First-principles data

## NiSe2 in Pa-3, B substituting for Se, 1 in 16
DFT (PBEsol) results
lattice constant a: 5.777 Å
mean distance from the doped site to its 4 nearest neighbours: 2.167 Å
change in volume per atom: -2.785 %

## CoNiSi4 in P4/mmm, No. 123, germanium at the silicon position (Ge_Si), 6.25% Ge
DFT (PBEsol) results
lattice constant a: 3.785 Å
lattice constant c: 5.348 Å
mean distance from the doped site to its 10 nearest neighbours: 2.557 Å
change in volume per atom: 0.962 %

## Zn2SSe in P3m1, No. 156, iodine at the selenium position (I_Se), under +1% of biaxial strain in the (0001) plane, 11.1% I
DFT (PBE) results
lattice constant a: 3.985 Å
lattice constant c: 6.520 Å
mean distance from the doped site to its 4 nearest neighbours: 2.799 Å
change in volume per atom: 1.187 %

## Zn3TeO6 (zinc orthotellurate) in R3, No. 146, iron at the zinc position (Fe_Zn) (site 1 of 3), 8.33% Fe
DFT (r2SCAN) results
lattice constant a: 5.202 Å
lattice constant c: 13.80 Å
mean distance from the doped site to its 6 nearest neighbours: 2.097 Å
change in volume per atom: 0.524 %

## Pt2S2SeTe in P3m1, No. 156, phosphorus at the selenium position (P_Se), 1 in 4
rev-vdW-DF2 results
lattice constant a: 3.764 Å
lattice constant c: 9.648 Å
mean distance from the doped site to its 3 nearest neighbours: 2.430 Å
change in volume per atom: -1.405 %

## Ag2S (silver sulphide) in Cmcm, No. 63
DFT (PBEsol) results
lattice constant a: 4.648 Å
lattice constant b: 6.945 Å
lattice constant c: 7.206 Å

## W2B (ditungsten boride) in I4/mcm, No. 140
DFT (PBEsol) results
lattice constant a: 5.538 Å
lattice constant c: 4.748 Å
density: 17.27 g/cm³
mean distance to the nearest neighbour: 2.374 Å
shortest distance between two atoms: 2.374 Å
measured: a = 5.56, c = 4.74 Å (CuAl2 type (C16)), density 17.09 g/cm³ (tetragonal, theoretical (X-ray) density)

## HgGeSb2 in R3m, No. 160
DFT (PBEsol) results
lattice constant a: 4.495 Å
lattice constant c: 21.67 Å

## TiTaC2 in R-3m, No. 166
DFT (PBEsol) results
lattice constant a: 3.095 Å
lattice constant c: 15.11 Å

## HfZrO4 (HZO) in P2_1/m, No. 11
DFT (PBEsol) results
lattice constant a: 6.268 Å
lattice constant b: 3.571 Å
lattice constant c: 6.269 Å
β of the conventional cell: 110.6 °

## Pb2STe in R-3m, No. 166
DFT (PBEsol) results
lattice constant a: 4.356 Å
lattice constant c: 21.30 Å
density: 8.173 g/cm³
mean distance to the nearest neighbour: 3.028 Å
shortest distance between two atoms: 2.974 Å

## BaSrTi2O6 in Pm, P substituting for O (site 4 of 4), 1 in 18
DFT (PBEsol) results
lattice constant a: 3.902 Å
lattice constant b: 8.110 Å
lattice constant c: 4.128 Å
mean distance from the doped site to its 2 nearest neighbours: 2.315 Å
change in volume per atom: 6.501 %

## InGaPAs in R3m, No. 160, magnesium at the indium position (Mg_In), 1 in 7
DFT (PBE) results
lattice constant a: 4.122 Å
lattice constant c: 20.36 Å
mean distance from the doped site to its 4 nearest neighbours: 2.540 Å
change in volume per atom: -0.535 %

## Mg2SSe in R3m, No. 160
DFT (r2SCAN) results
lattice constant a: 4.111 Å
lattice constant c: 40.07 Å

## TaNbO5 in Pmc2_1, No. 26, nitrogen at the oxygen position (N_O) (next to 1 Nb and 2 Ta), 1 in 20
DFT (PBEsol) results
lattice constant a: 3.814 Å
lattice constant b: 7.207 Å
lattice constant c: 6.242 Å
mean distance from the doped site to its 3 nearest neighbours: 2.071 Å
change in volume per atom: -0.219 %

## NdB6 (neodymium hexaboride) in Pm-3m, No. 221
DFT (PBEsol) results
lattice constant a: 4.112 Å
density: 4.994 g/cm³
mean distance to the nearest neighbour: 1.839 Å
shortest distance between two atoms: 1.642 Å
measured: a = 4.126 Å (CaB6 type, single crystal, X-ray diffraction), density 4.93 g/cm³ (cubic, 298 K)

## GeSi3 in C2/m, No. 12
DFT (PBEsol) results
lattice constant a: 12.88 Å
lattice constant b: 3.891 Å
lattice constant c: 6.731 Å

## GaAl2BP4 in Pm
DFT (PBE) results
lattice constant a: 7.479 Å
lattice constant b: 3.705 Å
lattice constant c: 10.61 Å
density: 2.919 g/cm³
mean distance to the nearest neighbour: 2.200 Å
β of the conventional cell: 90.34 °

## Cu2SnBi in P-6m2, No. 187
DFT (PBEsol) results
lattice constant a: 4.235 Å
lattice constant c: 5.061 Å

## PtPdGeSi in Pmn21, Ga substituting for Ge, 25% Ga
DFT (r2SCAN) results
lattice constant a: 3.559 Å
lattice constant b: 5.713 Å
lattice constant c: 6.116 Å
mean distance from the doped site to its 8 nearest neighbours: 2.673 Å
change in volume per atom: -0.619 %

## 2H-SiGe, indium at the silicon position (In_Si), 1 in 18
DFT (PBEsol) results
lattice constant a: 3.924 Å
lattice constant c: 6.513 Å
mean distance from the doped site to its 4 nearest neighbours: 2.559 Å
change in volume per atom: 1.393 %

## FePtNi6 in P4/mmm, Au substituting for Ni (next to 8 Ni and 4 Pt), 4.17% Au
DFT (PBEsol) results
lattice constant a: 3.591 Å
lattice constant c: 7.046 Å
mean distance from the doped site to its 12 nearest neighbours: 2.620 Å
change in volume per atom: 2.045 %

## As2Te3, sheet
DFT (PBE) results
lattice constant a: 4.039 Å
lattice constant b: 10.20 Å
height between the outermost atoms: 6.090 Å

## dhcp aluminum in P6_3/mmc, No. 194
DFT (PBE) results
lattice constant a: 2.852 Å
lattice constant c: 9.412 Å